Simulation summary

compound & space group & method & principal component of the electric field gradient at the nitrogen site [×10²¹ V/m²] & EFG asymmetry (N) & size of the N NMR quadrupolar coupling CQ [MHz] & highest ν_NQR(N) [MHz] \\
\hline
Sm3NS3 & Pnma, no. 62 & r2SCAN & 1.01 & 0.62 & 0.501 & 0.454 \\